First-principles data

tetragonal YBiSe (#129), (100) surface, 4.2 Å thick film; AM05; electron affinity χ 3.7 eV
rhombohedral ZrBrCl (#160), isolated sheet, 4-layer slab; r2SCAN+D3(BJ) (remark: doubtful); electron affinity χ 4.1 eV